Calculated properties

crystal; symmetry; system; theory; remark; result
Ta4N5; I4/m; substitutional hafnium impurity at the tantalum site (Hf_Ta), chemical-potential range limited by precipitation of the pure elements or by vacancies forming spontaneously, without other compounds as competing phases; PBEsol on r2SCAN geometries; not checked against measurements; "solution energy of Hf under Ta-rich conditions, relative to bulk Hf -1.20 eV; solution energy of Hf under N-rich conditions, relative to bulk Hf -4.03 eV"
thermal ALD of Ir on Ir(211) from Ir(EtCp)(chd), then O3; -; doses: 10 Pa for 2 s then 100 Pa for 10 s, with 5 s purges, chd: 1,3-cyclohexadiene; a mean-field microkinetic model on rev-vdW-DF2 (worse than guessing on published processes); "this model missed its lab check; every site acts as a step edge in the model; the precursor already loosens a ligand as it lands; the model has no sink for the precursor's carbon, so any that stays limits growth; crowding rests on a rough rule; saturation is unsure, as dense layers rebuild the surface; no growth of Ir, with solid IrO2 favoured; that may be false, as this functional puts deposition too far uphill"; "net Ir atom uptake per ALD cycle at 100 °C 0.00 atoms/nm²; net Ir atom uptake per ALD cycle at 200 °C 0.00 atoms/nm²"
otherwise clean GaAs(110) surface; -; "reaction PH2* + H* → PH* + H2(g) (elimination from an adsorbed fragment; the group's H leaves with the other site's H, and its P atom bonds to that site) at two bonded surface atoms (Ga-PH2 and As-H), lateral cell area of 1.35 nm²"; r2SCAN+rVV10; not checked against measurements; "ΔE_rxn (separated products) 0.83 eV; reaction energy with products still adsorbed 0.77 eV; E_des (product) 0.06 eV"
amorphous In-Ga-Zn oxide (In:Ga:Zn = 1:4:1); -; "O atom (bonded to 2 Ga and 1 Zn; 3.85 Å from the defect) at interstitial H (charge -1; as a hydroxyl; nearest metals Ga at 2.5 Å, Zn at 2.7 Å, In at 2.7 Å, Ga at 3.0 Å and In at 3.0 Å)"; HSE06 on r2SCAN geometries; "such values missed their lab check; a learned potential made the glass; it may ionize in a larger cell; metals trap two of the electrons, and in HSE06 such forms are almost never as stable as charge +1; includes a lasting rearrangement of the glass"; C_Q (e²qQ/h) of ¹⁷O 5.29 MHz
trinickel silicide; Pm-3m; copper interstitial (Cu_i); PBEsol on r2SCAN geometries; "not checked against measurements; it pushes an atom of Ni off its site"; solution energy of Cu relative to bulk Cu 4.01 eV
metallic rhodium; Fm-3m; randomly distributed Pt_Rh substitutional defects, N_defects/N_sites = 25.0/100; LDA on PBEsol geometries; -; density of states at the Fermi level 1.4 states/(eV atom)
amorphous InGaZnO4 with 6.9 OH per nm²; -; gain peak (mostly the O-H stretch of OH bonded to Ga and In) in the infrared difference spectrum (after less before, reacting groups only, field normal to the surface, 20 cm-1 line width) of the step O-SiH2(NEt2)* + H2O → O-SiH2(OH)* + HNEt2 (earlier: SiH2(NEt2)2 binds at O-H and loses NEt2 as HNEt2), 1.2 nm² cell; r2SCAN+rVV10; "not checked against measurements; one small patch, and a learned potential made the glass; the product may have lower forms"; ΔIIR gained per cell (equal-height single line) 17 km/mol
baddeleyite-type hafnium dioxide; -; lanthanum–fluorine defect pair (La_Hf–F_O), charge +1, spin 1/2, on the O site with 3 Hf at a mean 2.08 Å, about C1 symmetry, nucleus: Hf with 7 O at 2.02 to 2.28 Å, 3.92 Å from the atom with the most spin; HSE06 hybrid DFT; -; "Voronoi spin population of the atom 0.005 electrons; p-projected spin magnetization within the atom's PAW sphere 0.002 electrons; d-orbital spin population in the atom's PAW sphere 0.002 electrons"
an extra Ir atom in amorphous Na2Si2O5; -; charge +3, Fermi level at mid-gap, mean over cells' lowest sites; DD-PBE0 on r2SCAN geometries; "not checked against measurements; a learned potential made the glass"; solution energy (atomic Ir reference) -3.08 eV
cubic boron arsenide; F-43m; titanium interstitial (Ti_i), q = +1, 3 unpaired spins; HSE06 (partly with r2SCAN force constants) + T-matrix; "not checked against measurements; leaves out scattering by the defect's spin or reorientation"; frequency of the lowest phonon-scattering resonance, sharp or broad, determined from scattering phase shifts 7.7 THz
Ta2N; P-3m1; free-standing 1.96 nm thick (0001) film, 12 atomic layers, both faces Ta-terminated and cut 1.26 Å above the next N layer, 300 K, current along [1-100]; RPBE on rescaled r2SCAN geometries; not checked against measurements; "Sharvin conductance per unit width 15.0 G₀/nm; Sharvin conductance per unit area 0.587 ×10¹⁵ S/m²; Sharvin conductance per unit area relative to the bulk value 0.860; electrical conductivity normalized to the bulk value for the same constant relaxation time 0.625"
amorphous indium gallium zinc oxide with an atomic ratio of In:Ga:Zn = 1:1:2; -; "O vacancy holding one H (charge 0; as H on metal; the missing O was bonded to 1 In and 2 Zn; nearest metals Zn at 1.7 Å, Zn at 2.0 Å, In at 2.3 Å, Zn at 3.0 Å and Zn at 3.1 Å)"; r2SCAN meta-GGA; "not checked against measurements; a learned potential made the glass; this form is never the stable one in HSE06"; "standard deviation σ of the entire In, Ga and H hyperfine pattern in ESR 166.5 mT; standard deviation σ of the entire In, Ga and H hyperfine pattern in ESR after removing the nucleus with the largest contribution 48.0 mT; participation ratio (PR) of the spin density as a fraction of a roughly 160-atom cell 0.050"
bare TiN(100); -; "Cl atom (in AlCl2; bonded to Al, and to Ti of the surface; one of 2 alike) of the adsorbed product of the step AlCl3 → AlCl2* + Cl*, coverage 0.86 per nm²"; RPBE ΔSCF on r2SCAN+rVV10 geometries; "not checked against measurements; the product may have lower forms"; ΔBE(Cl 2p3/2) vs. Cl bonded to Al in AlCl3(g) (adsorbate-free surface work function Φ added) -4.29 eV
Ni(tmeda)Cl2* + AlH2* → Ni(tmeda)Cl* + AlH2Cl* on Al-terminated Ni2Al3(10-11); -; tmeda: tetramethylethylenediamine; harmonic transition-state theory on rev-vdW-DF2; "this method missed its lab check on barriers; a lower path, on which other bonds change too, may exist"; "log10 of the forward reaction rate per site in s⁻¹ at unit coverages and 200 °C 6.5; log10 of the forward reaction rate per site in s⁻¹ at unit coverages and 300 °C 7.7; log10 of the forward reaction rate per site in s⁻¹ at unit coverages and 400 °C 8.5; log10 of the reverse rate coefficient in s⁻¹ per surface site at 300 °C, for unit coverages of the reacting species 3.2"
AlN(0001), with three F for every four top Al atoms; -; etch step *AlF2 + *N + HF(g) + H2O(g) → *AlF2-F + *N-H + H2O(g) (HF splitting its H-F bond over AlF2 and N, with H2O as the proton's relay), 1.00 nm² cell; r2SCAN+rVV10; "the polar slab has an unscreened field; the saddle covers only a later part of the step"; "barrier ZPE correction (referenced to the adsorbed initial state) -0.15 eV; ZPE(TS) − ZPE(separated reactants) 0.08 eV"
tungsten semicarbide; P-31m; solute Be atoms, chemical-potential range limited by precipitation of the pure elements or by vacancies forming spontaneously, without other compounds as competing phases; r2SCAN meta-GGA; this method missed its lab check; "equilibrium activation energy for diffusion by the W vacancy mechanism, relative to its most stable site (W-rich limit) 3.82 eV; equilibrium activation energy for diffusion by the W vacancy mechanism, relative to its most stable site (C-rich limit) 3.77 eV"
4H-silicon carbide; -; substitutional vanadium impurity at the silicon site complexed with a substitutional sulfur impurity at the carbon site, 4H polytype, charge 0, spin 3/2, on the quasi-cubic site of C and the quasi-cubic site of Si, about Cs symmetry, nucleus: Si with 4 C at 1.83 to 1.93 Å, 2.71 Å from the atom with the most spin, mean of 2 alike; DD-PBE0 on HSE06 geometries; -; Voronoi spin population of the atom 0.030 electrons
zinc blende indium(III) phosphide; F-43m; oxygen–nitrogen defect pair (O_P–N_P), charge 0, spin 1/2, about Cs symmetry, nucleus: N with 4 In at 2.23 to 2.25 Å, part of the defect, 2.25 Å from the atom with the most spin; DD-PBE0 on HSE06 geometries; -; "isotropic ¹⁴N hfcc 44.4 MHz; axial part b of the ¹⁴N hyperfine interaction (A∥ = a_iso + 2b) 3.31 MHz; ¹⁴N nuclear quadrupole coupling constant -0.29 MHz; Voronoi spin population of the atom 0.089 electrons"
Ge-doped GaP (F-43m, 3.9×10²⁰ cm⁻³, 1.56% of P sites substituted); -; periodic charge-neutral doping, pristine r2SCAN lattice constants, SOC not included; TASK on r2SCAN geometries; "not checked against measurements; the mass is rough, as the band is strongly mixed"; doped-to-undoped band velocity ratio at the Fermi surface, corrected for supercell band folding 0.87
antipolar o-HfO2 (001) film (Pbca, freestanding, 6 cation layers thick); -; orientation indexed to a 10.0 × 5.2 × 5.0 Å cell, clean slab, 1 substitutional La at Hf sites with 1 interstitial H in each 52 Å² lateral cell, dopants one cation layer below the surface; PBEsol on r2SCAN+rVV10 geometries; "the same calculation in r2SCAN+rVV10 missed its lab check; includes a move of the H to the surface; includes a rearrangement of a face with the dopants in the middle"; segregation energy relative to the film center (negative if favorable) -0.914 eV per La
V_As–2H complex near the Al2O3/As-terminated In0.5Ga0.5As(001) interface; -; d = 1.1 Å into In0.5Ga0.5As, interface 1: upper As-term. In0.5Ga0.5As(001)/Al2O3; HSE06 hybrid DFT; "one site in one model; the passivant doesn't stay bonded at the defect; its depth differs with its charge"; "total spin magnetic moment (q = +2) 1 μ_B; Hirshfeld spin moment of the Ga atom carrying the most spin, charge state +2 0.42 μ_B"
Si(001) with an overlayer of SiO2; -; "Si atom (bonded to 1 H at 1.48 Å and 3 Si at 2.33 to 2.34 Å; bonded to the added H; 1.9 Å into the Si from the interface) at P on Si's site with added H (charge 0; 3.2 Å into the Si from the interface) in a stack"; r2SCAN ΔSCF on HSE06 geometries; "atoms' shifts narrowly missed their lab check; one small model of the interface; the frozen core made Si's shifts 12% too large in test molecules"; Si 2p CLS vs. the average BE inside defect-free Si -0.17 eV
C2H6* → C2H5* + H* on the Al-terminated D0₂₃ ZrAl3(110) surface; -; -; r2SCAN+rVV10//rev-vdW-DF2; the same calculation in rev-vdW-DF2 missed its lab check; "ETS − EIS, with the adsorbed reactant as initial state 1.36 eV; ETS − E(gas-phase reactant) 1.16 eV"
amorphous In-Ga oxide (In:Ga = 1:1); -; "O atom (bonded to 1 In and 1 Ga; to 1 In and 2 Ga without the defect; 2.92 Å from the defect) at interstitial H (charge -1; as H on metal; nearest metals Ga at 1.5 Å, Ga at 2.6 Å, Ga at 2.9 Å, In at 2.9 Å and Ga at 3.0 Å)"; r2SCAN meta-GGA; "not checked against measurements; a learned potential made the glass; usually not the lowest form at this charge; includes a lasting rearrangement of the glass; without the cell's charged background, about 0.2 eV higher per unit of positive charge; with the core hole its sign may differ"; "initial-state O 1s core-level binding energy shift relative to the O average in the defect-free film -0.95 eV; initial-state O 1s core-level shift (CLS) from the same atom's binding energy in the pristine structure -0.72 eV"